Simulation summary

PBE gives corundum-type In₂O₃ in R3̄c, rhombohedral (+2.4% equibiaxial strain in (0001)) (remark: doubtful) a mean electronic relative permittivity of 5.843 and a long-wavelength refractive index (mean over directions) of 2.417. As measured, unstrained In2O3 (Ia-3) has an electronic permittivity of 3.95. As measured, unstrained In2O3 (cubic, Tl2O3 type, Ia-3) has a refractive index of 2.08 (at 589.3 nm). PBE predicts that ZnCdS₂ in P3m1, trigonal (uniaxially strained by +1.5% along [11̄00]) (remark: doubtful) has a mean electronic relative permittivity of 6.038 and a long-wavelength refractive index (mean over directions) of 2.457. PBE gives wurtzite AlSb in P63mc (-1.2% biaxial strain in the (11-20) plane) (remark: doubtful) a mean electronic relative permittivity of 11.63 and a long-wavelength refractive index (mean over directions) of 3.411. When unstrained AlSb (F-43m) is measured, the refractive index is 3.445 (at 1100 nm, 300 K, transmission and reflectance). When unstrained AlSb (cubic, F-43m) is measured, the electronic permittivity is 10.24. PBEsol predicts that ZnCdSe₂ in P3m1, trigonal (remark: doubtful) has a mean electronic relative permittivity of 7.674. AM05 gives Tl₃Br₂I in P6̄m2, hexagonal (uniaxially strained by +1% along [0001], zero transverse strain) a mean electronic relative permittivity of 5.414 and a long-wavelength refractive index (mean over directions) of 2.327. PBE predicts that PbFCl in P6₃/mmc, hexagonal (uniaxially strained by +1% along [0001]) has a mean electronic relative permittivity of 4.511, a long-wavelength refractive index (mean over directions) of 2.124 and a birefringence (extraordinary less ordinary index) of 0.005. As measured, unstrained PbFCl (P4/nmm) has a refractive index of 2.15 (single crystal, at 420 nm). PBEsol gives cubic perovskite CsCdF3 in Pm-3m (+1.2% shear strain between [001] and [110]) a mean electronic relative permittivity of 2.643 and a long-wavelength refractive index (mean over directions) of 1.626. PBE gives Zn₃CdS₂Se₂ in P3m1, trigonal (-2.4% equibiaxial strain in (0001)) (remark: doubtful) a mean electronic relative permittivity of 7.078 and a long-wavelength refractive index (mean over directions) of 2.660.